Formula  Symmetry  Case  Theory  Q_Bader(Sn), q = 0 [e]  Q_Bader(Sn), q = -1 [e]
cubic ordered AlSb0.125As0.875  No. 216  Sn substituting for As (SnAs), ordered alloy, 24g site, CN = 4 (Al), mean bond 2.47 Å  r2SCAN meta-GGA  -1.73  -2.10